compound & case & method & remark & ground-state charge for an electron chemical potential at the VBM of monolayer MoS2 [e] & equilibrium charge state (EF at the 1L-MoS2 CBM) [e] \\
\hline
(V_S + 2H) defect near the interface of amorphous Al2O3 with a MoS2 monolayer & 1.5 Å into the monolayer MoS2 from interface 1 & HSE06+D3(BJ) & one site in one model; shallow levels aren't counted & 2 & 0.00 \\
N vacancy with added H near the interface of h-BN on monolayer MoS2 & 1.8 Å into the h-BN from interface 1 & HSE06+D3(BJ) & one site in one model; shallow levels aren't counted; includes a wider rearrangement of the stack; its depth differs with its charge & 2 & 0.00 \\
H_i near the a-SiO2/1L-MoS2 interface & 5.1 Å into the amorphous SiO2 from interface 2, bonded to 1 O at charge +1, bonded to 1 Si at charge -1 & r2SCAN+rVV10 & one site in one model; shallow levels aren't counted; its depth differs with its charge & 1 & -1 \\